Computed values

Formula	Space group	Case	Method	Magnetic moment per atom [Bohr magnetons per atom]
VAsCl	Amm2	-	PBE+D3(BJ)	0.0
Cr1 Li5 Na3 O6	No. 185	-	DFT-r2SCAN	0.1
kesterite copper nickel tin sulfide	-	-2.25% biaxial strain in the (001) plane	DFT-PBE	0.1
nickel oxide (NiO)	-	sheet	DFT-PBE	0.5